Computed values

MACE-MPA-0 (machine-learned potential) run on CaLaPdCu (F-43m) (remark: without LO-TO splitting) finished: top optical phonon = 154 cm⁻¹
GGA-PBEsol run on In3Ga2AsSb4 (Imm2) finished: bulk modulus = 48 GPa
PET-MAD-S 1.6 (machine-learned potential) run on AlIn3P4 (P-43m), -2% [111] uniaxial strain finished: volume = 24.0 Å³ per atom
MACE-MPA-0 (machine-learned potential) run on Rb2TaMnF6 (Fm-3m) (remark: without LO-TO splitting) finished: top optical phonon = 382 cm⁻¹
GGA-PBEsol run on BaCa3ZnTe5 (Cm) finished: lowest optical phonon at the zone centre (negative if imaginary) = -41.83 cm⁻¹
HISS run on V2CSn MAX phase (P6_3/mmc) finished: elastic constant C33 = 281.8 GPa, elastic constant C44 = 95.53 GPa, Poisson's ratio (Hill average) = 0.237, longitudinal speed of sound in a polycrystal = 5.551 km/s, transverse speed of sound in a polycrystal = 3.259 km/s, elastic Debye temperature = 456.2 K
GGA-PBEsol run on CaMg2NSb (P4/mmm) finished: lowest optical phonon at the zone centre (negative if imaginary) = 79.23 cm⁻¹, onset of strong absorption (10 per μm) = 1.162 eV, reflectance at 589 nm = 37.84 %, refractive index at 589 nm = 3.985, extinction coefficient at 589 nm = 0.890, refractive index at 193 nm = 1.271
N12 run on MgHfZn (P4/nmm) finished: elastic constant C33 = 97.59 GPa, elastic constant C44 = 76.08 GPa, Poisson's ratio (Hill average) = 0.265, longitudinal speed of sound in a polycrystal = 4.070 km/s, transverse speed of sound in a polycrystal = 2.302 km/s, elastic Debye temperature = 286.8 K